First-principles data

## BiOI, sheet, +3% uniaxial strain along a shortest lattice vector
LAK results
computed lowest direct bandgap: 2.383 eV

## HfTiSi2O8 in I-4m2
mBJ results
computed lowest direct bandgap: 3.432 eV

## Mg3P2 in Ia-3
RPBE results
computed lowest direct bandgap: 1.772 eV
observed: band gap 1.6 eV (approximate value)

## yttrium aluminum nitride YAl7N8 in P4/mmm, under 4.5 GPa
HSE06@PBE results
remark: doubtful: the step to a band edge, which was taken from another method's bands, may not hold here
computed lowest direct bandgap: 1.594 eV

## GaAl2P3 in I-4m2
GLLB-SC results
computed lowest direct bandgap: 2.973 eV

## lead hafnium titanium oxide Pb2HfTiO6 in P4/mmm
rSCAN results
computed lowest direct bandgap: 1.970 eV

## BeCdNCl in P3m1, at 20 GPa
WC results
computed lowest direct bandgap: 0.676 eV

## TiGeO4 in Cmmm, on the lattice of SnGeO4
PBEsol results
computed lowest direct bandgap: 0.882 eV

## magnesium zinc indium oxide MgZnIn4O8 in F-43m
HSE06@PBE results
computed lowest direct bandgap: 3.195 eV

## WMo3S8, sheet, +1.5% uniaxial strain along a shortest lattice vector
PBE results
computed lowest direct bandgap: 1.616 eV

## vanadium molybdenum oxide V2Mo2O11 in R-3m, under uniaxial strain of -1.5% in the [0001] direction, other dimensions fixed
r2SCAN+D3(BJ)-ATM results
computed lowest direct bandgap: 0.942 eV

## Sc2AlN3 in P-3m1
GW (G0W0@PBEsol) results
computed lowest direct bandgap: 3.041 eV

## GaBP2 in P3m1, +2% biaxial strain in the (0001) plane, other dimensions held
GW (G0W0@PBEsol) results
computed lowest direct bandgap: 1.549 eV

## zinc gallium aluminum oxide Zn2GaAl3O8 in Cm, +1.6% isotropic strain within the (100) plane
PBEsol results
computed lowest direct bandgap: 2.225 eV

## Ga2NbSbO8 in Cm
PBE0 results
computed lowest direct bandgap: 5.324 eV

## mercury zinc sulfide HgZnS2 in P63mc, +4.5% [1-100]/[0001] shear strain
HSE06@PBE results
computed lowest direct bandgap: 1.392 eV

## HfTiS2Se2 in C2
PW91 results
computed lowest direct bandgap: 1.681 eV

## lithium tantalum niobium oxide Li2TaNbO6 in R-3, +1.2% isotropic strain within the (0001) plane
PBEsol results
computed lowest direct bandgap: 2.916 eV

## PbGeTi2O6 in I4mm
GW (G0W0@PBE) results
computed lowest direct bandgap: 3.716 eV

## 36R-ZnS in R3m
PBEsol0 results
computed lowest direct bandgap: 3.874 eV
observed: ZnS (zincblende, F-43m): band gap 3.66 eV (300 K, direct)

## BaBiO2Br in I4mm, +2% strain applied along the [110] axis
GW (G0W0@PBE) results
computed lowest direct bandgap: 3.067 eV

## 1T-HfS2
GW (G0W0@LDA) results
computed lowest direct bandgap: 2.830 eV

## cubic perovskite BaTiO3
PBE+U results
computed lowest direct bandgap: 2.216 eV
observed: band gap 3.41 eV (thermal gap from high-temperature equilibrium conductivity (above 600 C), conductivity minimum vs PO2)

## Zr3Si3N8 in P-6
r2SCAN results
computed lowest direct bandgap: 2.556 eV